Computed values

According to r2SCAN molecular dynamics, the C primary knock-on atom (PKA) in SiC [F4̄3m] (primary knock-on atom with 4 bonds to Si, given 35.7 eV of kinetic energy along [-0.2 -1 -0.57], 29° from head-on with a bonded neighbor, aimed 0.9 Å wide of the Si atom 1.6 Å ahead, one 184-atom simulation at 0 K) has an excess potential energy over the defect-free crystal at t = 270.68 fs of 17.60 eV.